## nickel monophosphide (NiP) [P63/mmc]
r2SCAN meta-GGA results
bulk modulus K: 179 GPa